With r²SCAN+rVV10, we obtain for the band of the O-H stretch of OH bonded to B and Hf (mixed with the O-H stretch of weakly hydrogen-bonded OH bonded to Si; one mode per cell) at the reacting site after the step B-O-H* + HfCl4 → B-O-HfCl3* + HCl (earlier: BCl3 binds at O-H and loses Cl as HCl, then H2O replaces the grafted group's Cl with OH, releasing HCl (twice)) on α-cristobalite SiO₂(101) with a single-silanol density of 4.9 nm⁻² (1.6 nm² supercell) (remark: such values missed their lab check in r2SCAN+rVV10; the product may have lower forms) a harmonic wavenumber of 3767 cm-1 and a harmonic wavenumber with D in place of H of 2744 cm-1.